{"formula": "bixbyite In2O3", "case": "complex of Mg at the In position and F at the O position, charge +1, spin 1/2, on the In site with 6 O at a mean 2.18 Å, about C1 symmetry, nucleus: In with 6 O at 2.14 to 2.19 Å, 2.19 Å from the atom with the most spin", "xc": "DD-PBE0 on HSE06 geometries", "remark": "the isotropic part lacks core polarization", "¹¹⁵In isotropic hyperfine constant [MHz]": -125, "anisotropic ¹¹⁵In hyperfine interaction constant b (A∥ = a + 2b) [MHz]": -3.27}
{"formula": "InGaZnO4", "sg": "P2/m", "case": "Sb on Ga's site, Ga and Zn ordered in rows, charge +1, spin 1/2, about Cs symmetry, nucleus: In with 6 O at 2.15 to 2.27 Å, 3.78 Å from the atom with the most spin", "xc": "PBEsol on HSE06 geometries", "remark": "this charge is never the stable one; the isotropic part lacks core polarization", "¹¹⁵In isotropic hyperfine constant [MHz]": 96.6, "anisotropic ¹¹⁵In hyperfine interaction constant b (A∥ = a + 2b) [MHz]": 2.12}